Calculated properties

* P42/nmc-phase HfO₂ whose cation sites are 9.38% Sr and whose O sites are 4.69% vacant, the vacancies compensating the dopant, stress-free, Hf₂₉Sr₃O₆₁ SQS supercell, one configuration: r²SCAN (remark: not checked against measurements; the tetragonal cell is distorted, and is tetragonal only on average) theoretical energy band gap (counting any defect levels) 4.7 eV
* gaseous Al(SH)3, name: tris(sulfanyl)aluminium: ωB97M-V//ωB97X-D3(BJ) Al 3p weight in the excess-electron MO of the relaxed anion 34 %, Al 3s weight in the excess-electron MO of the relaxed anion 28 %, S 3p weight in the excess-electron MO of the relaxed anion 24 %, fraction of the relaxed anion's excess-electron orbital outside the occupied free-atom shells 10 %, r_rms of the extra electron's orbital in the relaxed anion 2.2 Å
* alpha-aluminum, aluminum-vacancy-assisted migration of aluminum-site zinc, path: the lowest for long-range travel: r²SCAN (remark: a rival form or path lies close; the same calculation in PBEsol missed its lab check) lowest principal value of the elastic dipole difference, saddle point minus orientation-averaged ground state (positive = expansive) 0.3 eV, second-largest eigenvalue of the migration dipole tensor P_sad − ⟨P_gs⟩, ground state averaged over its orientations, positive sign for dilation 0.3 eV, highest principal value of the activation elastic dipole tensor (saddle point minus orientation-averaged ground state, positive for expansion) 5.1 eV
* α-aluminum oxide (R-3c, no. 167), Ca_Al, μ_tot(q = +1) = 2 μB, μ_tot(q = 0) = 1 μB: HISS (remark: the carrier changes its orbital on the way; from an extrapolated curve; such barriers missed their lab check, and real ones can be far lower) height of the crossing point above the initial-state minimum in the configuration coordinate diagram, hole capture at q = 0 0.04 eV
* pseudomorphic Pd on Ir(111), 1 monolayer: r2SCAN+rVV10 WF 5.06 eV, nearest-neighbour distance between first-layer atoms and substrate Ir atoms 2.75 Å, first-layer Bader charge per atom -0.04 e, absolute Hirshfeld spin moment per atom of the top layer 0.00 μ_B, E_d − E_F of the surface layer -2.28 eV
* gas-phase reaction Pt(acac)2 + H2 → PtH(acac) + Hacac, acac: acetylacetonato: ωB97M(2)//PBE0-D3(BJ) (remark: not checked against measurements; the saddle lies below the separated products; oxidative addition wasn't searched) Δ‡H (one step, 298 K, from separated reactants) 140.4 kJ/mol
* low-density amorphous structure of InGaZnO₄ at 5.24 grams per cubic centimetre, O atom (bonded to 1 In, 1 Ga and 1 Zn; 3.19 Å from the defect) at an O vacancy (charge 0; the missing O was bonded to 1 Ga and 2 Zn; nearest metals Ga at 1.6 Å, Zn at 1.7 Å, Zn at 2.1 Å, Zn at 2.9 Å and Ga at 3.0 Å): r²SCAN (remark: not checked against measurements; a learned potential made the glass; includes a lasting rearrangement of the glass; with the core hole its sign may differ) initial-state contribution to the O 1s binding energy shift from the average over O atoms in the defect-free film -0.30 eV, O 1s binding energy shift in the initial-state approximation, relative to the same atom without the defect -0.32 eV
* free-standing (110) film of 10 cation layers cut from zinc blende (F-43m) AlN, Miller indices referred to a 4.4 × 4.4 × 4.4 Å cell, clean surface: r2SCAN+rVV10 (remark: not checked against measurements) surface stress f_xx (x along the 3.08 Å cell edge, tensile > 0) -1.90 N/m, in-plane surface stress normal to the 3.08 Å lattice vector (positive = tensile) 0.10 N/m, abs. shear surface stress (along the 3.08 Å cell axis) 0.01 N/m
* isolated W adatom on a pseudomorphic Rh monolayer on Ru(0001): r2SCAN+rVV10 (remark: the added element's arrangement is assumed) minimum adatom–Rh distance in the ground-state adsorption geometry 2.28 Å, height h at the preferred adsorption site, above the top atom of the clean surface 1.67 Å, Bader charge at the lowest-energy site 0.75 e, adatom local spin magnetic moment, magnitude, by Hirshfeld analysis at the energetically most favorable site 0.00 μ_B, ΔE_hcp-fcc -0.278 eV
* bare Mo(110) surface, reaction [C5H4N]* + Mo(CO)6 → [C5H4N]Mo(CO)5* + CO at a full inhibitor layer of pyridine (bound by pyridine → C5H4N* + ½ H2; 4.6 per nm²), slab cell with a surface area of 1.54 nm²: optB88-vdW//r2SCAN+rVV10 (remark: not checked against measurements; a higher saddle may lie on the way; from a constrained structure, not a true saddle) transition-state energy relative to the separated reactants 3.16 eV, activation barrier from the adsorbed state 3.73 eV
* antipolar o-HfO₂ (211) film (Pbca, freestanding, 5 cation layers thick), 10.0 × 5.2 × 5.0 Å cell setting, +3% equibiaxial strain, adsorbate-free: PBEsol on r2SCAN+rVV10 geometries (remark: not checked against measurements) surface formation energy (mean of both faces, relative to the equally strained crystal) 1.4 J/m^2, excess energy over the strain-free bulk monoclinic polymorph (P21/c) 520.0 meV per cation, energy of the bulk counterpart under the same strain above the strain-free bulk P21/c phase 111.1 meV per cation, absolute value of the vacuum-level discontinuity across the film 0.63 eV
* gaseous Ru(allyl)I(CO)3, name: (allyl)tricarbonyliodoruthenium: ωB97M-V//ωB97X-D3(BJ) spatial extent (rms radius) of the excess-electron orbital in the anion at its rearranged geometry 2.1 Å
* In-Ga-O in the amorphous phase (In:Ga at. ratio 1:1), O atom (neighbours Ga at 1.87 Å (which has 3 O), Ga at 1.88 Å (4 O), In at 2.21 Å (6 O); 2.9 Å from the defect) at an O vacancy (charge +1; the missing O was bonded to 3 In and 1 Ga; nearest metals Ga at 1.8 Å, In at 2.3 Å, In at 2.6 Å, In at 2.7 Å and Ga at 3.6 Å): LAK on r2SCAN geometries (remark: not checked against measurements; a learned potential made the glass; this form is never the stable one in HSE06) ¹⁷O isotropic hyperfine coupling constant -63.2 MHz, principal ¹⁷O HFCC (smallest in magnitude) -51.4 MHz, intermediate-magnitude principal value of the ¹⁷O hyperfine tensor -51.8 MHz, ¹⁷O HFC tensor principal value of greatest magnitude -86.4 MHz
* RuSi (ruthenium monosilicide) (Pm-3m, no. 221): PBEsol on rescaled r2SCAN geometries (remark: not checked against measurements) bulk ballistic conductance per unit area along [111] at 300 K 0.456 ×10¹⁵ S/m²
* gas-phase reaction RhCl(CO)2 → RhCl(CO) + CO: a collision-limit estimate on r2SCAN-D4//PBE0-D3(BJ) with Lindemann falloff (remark: not checked against measurements; spin-orbit coupling is treated only roughly; the products need a change of spin) log10 of the upper limit to the rate constant in s⁻¹ at 300 °C in 100 Pa of N₂ -4.7
* the aqueous conversion of [FeF2(OH)(H2O)]⁻ (distorted tetrahedral, quintet) to [FeF2(OH)]⁻ (trigonal planar, quintet), balanced by liquid water: PBE0-D3(BJ)/SMD//B3LYP-D4 with no outer waters (remark: not checked against measurements) standard Gibbs energy change (ΔG°, 25 °C) -12.0 kJ/mol
* Rh2P (Fm-3m): GGA-PBEsol (remark: not checked against measurements) (ħω_p)² 46.3 eV²
* tetragonal (P42/nmc) HfO2 with Ti on 12.5% of the cation sites, stress-free, one quasi-random Hf28Ti4O64 cell: DFT-LDA (remark: the same calculation in r2SCAN+rVV10 missed its lab check; the tetragonal cell is distorted, and is tetragonal only on average; the cell is held, and may deform if free; linear only in small fields) average clamped static dielectric constant 35.1, minimum principal static dielectric constant (clamped, constant strain) 19.0, intermediate principal component of the static permittivity tensor (clamped) 40.2, largest principal static relative permittivity ε^S 46.2
* surface reaction CH₃NHCH* → CH₃NHC* + H* on the Si-terminated MnP-type RhSi(011) surface (axes b < a < c): harmonic transition-state theory on RPBE//rev-vdW-DF2 log10(k_1/s⁻¹), forward step, T = 200 °C -1.6, log10(k_1/s⁻¹), forward step, T = 300 °C 1.0, log10(k_1/s⁻¹), forward step, T = 400 °C 2.8, log10 k_b (s⁻¹ per site, unit coverages) at 300 °C 5.9
* zircon-type hafnium silicate, V_Hf, charge -1, spin 1/2, about C1 symmetry, nucleus: Si with 4 O at 1.61 to 1.69 Å, 1.69 Å from the atom with the most spin: HSE (remark: this charge is never the stable one; the isotropic part lacks core polarization) ²⁹Si HFC A_xx (principal value of smallest magnitude) 30.8 MHz, ²⁹Si principal hyperfine coupling constant (intermediate in magnitude) 33.5 MHz, largest-magnitude principal value of the ²⁹Si hyperfine tensor 34.3 MHz
* transition state of the first step of aqueous silicon–nitrogen bond cleavage by H₃PO₄ in the silicon nitride model compound Si(NH₂)F₂–NHSiH₃, 3 further explicit waters, etchant at 1 mol/L, associative path; at this point: Si-O forms: B3LYP-D4/C-PCM (remark: the vibrations don't confirm a saddle) Si–N distance to the leaving group 1.658 Å, modulus of the imaginary frequency ω_i 28 cm^-1, forming Si–O bond distance 3.120 Å, angle between the forming bond and the leaving-group bond 65 °
* complex of GaF₂I with AlFI₂ formed when GaF₃ and AlI₃ exchange ligands in the gas phase, S = 0: ωB97M-V//ωB97X-D3(BJ) (remark: not checked against measurements) ΔH_298 with respect to the isolated reactants -267.7 kJ/mol
* pristine Ir(111), O atom (bonded to 3 Ir of the surface) of reacted O3 (split into O2 (on Ir) and O (on Ir)), adsorbed at an areal density of 0.98/nm²: PBEsol ΔSCF on r2SCAN+rVV10 geometries (remark: not checked against measurements; other products may be lower) O 1s binding energy shift relative to O bonded to O in gas-phase O₃, after adding the work function of the adsorbate-free surface -5.61 eV
* aqueous species SiH(GeH₃)F–GeH₃, reactant state, dash marks the bond to be attacked: ωB97M-V/SMD//B3LYP-D4 Wiberg bond order between the central Si and the leaving Ge 0.97, IAO partial charge of the central Si 0.81 e, q_IAO(leaving Ge) 0.21 e, energy of the highest occupied molecular orbital -9.451 eV, LUMO level (possibly a diffuse orbital) 0.925 eV
* gaseous tBuBr⁺, doublet, in loosely held pieces, cation of: tert-butyl bromide: ωB97X-D3(BJ) minimum C-H distance 1.098 Å, shortest C-C distance 1.471 Å, minimum C-Br distance 3.045 Å
* the gas-phase silylation Ti(CH3)Cl3 + Si2H6 → Ti(SiH3)Cl3 + SiH3CH3: transition-state theory with Eckart tunneling on ωB97M-V//ωB97X-D3(BJ) (remark: not checked against measurements; a lower saddle may exist) base-10 logarithm of the high-pressure-limit probability of reaction per collision at 100 °C -28.0, base-10 logarithm of the high-pressure-limit probability of reaction per collision at 200 °C -23.4, base-10 logarithm of the high-pressure-limit probability of reaction per collision at 300 °C -20.4, base-10 logarithm of the high-pressure-limit probability of reaction per collision at 400 °C -18.3
* Al₃N₄Y (Cm, no. 8), Ga_Y, chemically ordered alloy: HSE (remark: a charge may not be stable; the host's gap may be too narrow) E(1+/0) - E_VBM 0.30 eV, E_CBM - E(1+/0) 3.44 eV
* amorphous In-Ga oxide (In:Ga = 1:2), O atom (bonded to 1 In and 2 Ga at 1.86 to 2.14 Å), defect-free, quenched sample 2: LAK on r2SCAN geometries (remark: such values missed their lab check; a learned potential made the glass) nuclear quadrupole coupling constant C_Q of ¹⁷O 3.09 MHz
* gas-phase abstraction Cu(iPr-amd) + OH → Cu(CH3CH(CH2)NC(CH3)NCH(CH3)CH3) + H2O, iPr-amd: N,N'-diisopropylacetamidinate: PBE0-D3(BJ)//ωB97X-D3(BJ) (remark: the same calculation in ωB97M-V missed its lab check on activation energies) ΔH‡(298 K) relative to separated reactants on the doublet surface -101.8 kJ/mol
* isolated Ru adatom on clean Ta-terminated θ-TaN(0001): RPBE (remark: the same calculation in r2SCAN+rVV10 missed its lab check on metal adatoms) ΔE_ads from the free atom (negative = exothermic) -6.527 eV
* LaF₃ surface with (0001) orientation, reaction La(CH3)3* → La vacancy + La(CH3)3(g) at a top La atom (originally bonded to 9 F), A = 1.33 nm² per surface cell: ωB97M-V//r2SCAN+rVV10 (remark: not checked against measurements) ΔE_des of the etch product 5.59 eV
* Cd₇Sc (Cmcm, no. 63), r2SCAN-relaxed structure, a < c < b: GGA-PBEsol specific Sharvin conductance, (111) plane 0.442 ×10¹⁵ S/m²